Within rev-vdW-DF2//r2SCAN+rVV10, the reaction GeH4(g) → GeH3* + H* (dissociative adsorption) at neighbouring atoms of two dimers in one row (bare Ge and bare Ge) on clean Si(001)-2×1 (2.36 nm² cell) (remark: r2SCAN+rVV10 missed its lab check on barriers; a state with two lone dangling bonds may have a lower, spin-polarized form) is found to have an activation energy from the adsorbed state of 0.56 eV, an ETS relative to separated reactants of 0.22 eV, a reverse activation barrier Ea(rev) of 1.38 eV and a ΔE‡_overall, largest rise from any state to a subsequent one of 0.56 eV.